Ge1 Hg6 La2 Si1 (Amm2), using the La2Zn6SiGe cell parameters
functional: r²SCAN
average nearest-neighbor distance: 2.564 angstrom
average distance from the Hg site to its first coordination shell: 2.600 angstrom

Pd5 Zr3 (P4/mmm), using the Ti3Pd5 cell parameters
functional: r²SCAN
average nearest-neighbor distance: 2.695 angstrom
mean bond length between the Zr site and its 14 nearest neighbours: 2.910 angstrom

Al4 Co5 Ti1 (P4/mmm), uniaxial [110] strain of +3%, laterally clamped
functional: GGA-PBEsol
average nearest-neighbor distance: 2.463 angstrom
min. Al–1NN distance: 2.455 angstrom
longest Al–neighbour distance in the first coordination sphere: 2.920 angstrom

Ag2 Mg1 Se4 Zr1 (I-4), using the MgAg2TiSe4 cell parameters
functional: HSE
average nearest-neighbor distance: 2.549 angstrom
mean bond length between the Zr site and its 4 nearest neighbours: 2.519 angstrom

Ag1 Hf1 Zr2 (P4/mmm), (110) biaxial strain, ε∥ = +2%, ε⊥ = 0
functional: r²SCAN
average nearest-neighbor distance: 3.091 angstrom
min. Ag–1NN distance: 3.069 angstrom
longest Ag–neighbour distance in the first coordination sphere: 3.218 angstrom

Al2 N4 Sn1 Zn1 (Pm), using the Sc2ZnSnN4 cell parameters
functional: GGA-PBEsol
average nearest-neighbor distance: 1.993 angstrom
mean bond length between the Al site and its 4 nearest neighbours: 2.038 angstrom

Al3 Hf2 Ru1 (P6_3/mmc), uniaxial [11-20] strain of +3.6%, laterally clamped
functional: r²SCAN
average nearest-neighbor distance: 2.730 angstrom
min. Ru–1NN distance: 2.599 angstrom
longest Ru–neighbour distance in the first coordination sphere: 2.618 angstrom

Ti2 Tl3 (Fdd2), strained +1.2% in shear between [001] and [010]
functional: r²SCAN
average nearest-neighbor distance: 2.917 angstrom
min. Tl–1NN distance: 2.905 angstrom
longest Tl–neighbour distance in the first coordination sphere: 3.445 angstrom

ScGa3Al3N7 (Cm), -4.5% uniaxial strain along [010], other dimensions held
functional: r²SCAN
average nearest-neighbor distance: 1.889 angstrom
min. Sc–1NN distance: 2.017 angstrom
longest Sc–neighbour distance in the first coordination sphere: 2.085 angstrom

Se5 Sn4 (I4/m), strained +3% in shear between [100] and [001]
functional: r²SCAN
average nearest-neighbor distance: 2.807 angstrom
min. Sn–1NN distance: 2.801 angstrom
longest Sn–neighbour distance in the first coordination sphere: 3.003 angstrom

As2 Cr3 O8 (P-1), using the Cu3As2O8 cell parameters
functional: HSE
average nearest-neighbor distance: 1.745 angstrom
mean bond length between the Cr site and its 4 nearest neighbours: 1.998 angstrom

Al4 Se3 Te3 (Cm), using the Al4Te3S3 cell parameters
functional: HSE
average nearest-neighbor distance: 2.445 angstrom
mean bond length between the Se site and its 3 nearest neighbours: 2.410 angstrom